Calculated properties

Within r²SCAN, CaAlF5 [C2/c] is found to have a density of 3.37 g/cm³ and a cohesive energy of 5.40 eV/atom.

Ra2RuH6 [Fm-3m] was studied in r²SCAN, where its volume equals 16 Å³ per atom.